First-principles data

bare Ru(0001) versus amorphous SiO2 with 4.1 OH per nm², initial uptake of tricarbonyl(trimethylenemethane)ruthenium after the inhibitor N,N-dimethylaniline (100 Pa; a full layer wherever it stays), precursor at 10 Pa
functional: transition-state theory on r2SCAN+rVV10 (no better than guessing on published processes)
remark: this method missed its lab check on sticking probabilities; first steps on ideal surfaces, not a film's selectivity; one patch of a glass that a learned potential made; the limits are for a further step that takes 1 s or no time; the reference surface relaxed to a lower form; the slab has a lower form; this approach missed its lab check on selectivity; uptake on Ru(0001) is rough
lower limit of log10 r_uptake(Ru(0001)) − log10 r_uptake(SiO₂) at 250 °C: -4.0
lower limit of log10 r_uptake(Ru(0001)) − log10 r_uptake(SiO₂) at 350 °C: -3.3
upper limit of log10(R_Ru(0001)/R_SiO₂) for uptake at 250 °C: -2.5
upper limit of log10(R_Ru(0001)/R_SiO₂) for uptake at 350 °C: 0.0